Calculations on Y4MgRh5 in P4/mmm with DFT-r2SCAN yield a dip position in the reflection spectrum of 460 nm and a reflectance at the dip minimum of 33 %.
With DFT-r2SCAN, we obtain for Sc4NiBi2 in I4/mcm a dip position in the reflection spectrum of 480 nm and a reflectance at the dip minimum of 40 %.
Calculations on Mg2ZnIn in Pmmm with DFT-r2SCAN yield a dip position in the reflection spectrum of 670 nm and a reflectance at the dip minimum of 71 %.
With DFT-r2SCAN, we obtain for ordered Ba0.5Sr0.5Ga in P4/mmm a dip position in the reflection spectrum of 630 nm and a reflectance at the dip minimum of 58 %.
Calculations on BaMgAgAl2 in Imm2 with DFT-r2SCAN yield a dip position in the reflection spectrum of 410 nm and a reflectance at the dip minimum of 52 %.
With DFT-r2SCAN, we obtain for Heusler ScPd2Pb a dip position in the reflection spectrum of 480 nm and a reflectance at the dip minimum of 34 %.
With DFT-r2SCAN, we obtain for CuAu2Zn4 in R-3m a dip position in the reflection spectrum of 410 nm and a reflectance at the dip minimum of 42 %.
With DFT-r2SCAN, we obtain for ZrAu2Al2 in P4/nmm a dip position in the reflection spectrum of 460 nm and a reflectance at the dip minimum of 46 %.
With DFT-r2SCAN, we obtain for ordered AgIn0.5Al0.5 in Pmm2 a dip position in the reflection spectrum of 450 nm and a reflectance at the dip minimum of 72 %.
Calculations on La2Pd3PtIn2 in P3m1 with DFT-r2SCAN yield a dip position in the reflection spectrum of 540 nm and a reflectance at the dip minimum of 34 %.
With DFT-r2SCAN, we obtain for SrPd4SbP2 in P4/mmm a dip position in the reflection spectrum of 510 nm and a reflectance at the dip minimum of 30 %.
With DFT-r2SCAN, we obtain for Hf6NiRh5 in Immm a dip position in the reflection spectrum of 470 nm and a reflectance at the dip minimum of 33 %.
Calculations on LaAtBr in Cmcm with r2SCAN+rVV10 yield a dip position in the reflection spectrum of 450 nm and a reflectance at the dip minimum of 13 %.
Calculations on V2MoRu in P4/mmm with DFT-r2SCAN yield a dip position in the reflection spectrum of 430 nm and a reflectance at the dip minimum of 58 %.
With DFT-r2SCAN, we obtain for YSc2SnC in P4/mmm a dip position in the reflection spectrum of 450 nm and a reflectance at the dip minimum of 41 %.
With DFT-r2SCAN, we obtain for TaFeRuIr in Pmmm a dip position in the reflection spectrum of 650 nm and a reflectance at the dip minimum of 52 %.